At the MVS level, Ba3Hf2O7 (I4/mmm) (+1.5% biaxial strain in the (100) plane, other dimensions held) shows a computed minimum direct energy gap of 4.490 eV.

At the HSE06 hybrid DFT level, AlBAs2 (P-4m2, No. 115) (-0.75% biaxial strain in the (001) plane) shows a computed bandgap of 1.2 eV.

According to DFT-LDA, BiSbOS2 (P4/nmm, No. 129) has a computed bandgap of 0.4 eV.

According to DFT (PBEsol), Si3C (P-3m1, No. 164) (+1% uniaxial strain along [11-20]) (remark: without LO-TO splitting) has a top zone-centre optical mode of 732 cm⁻¹.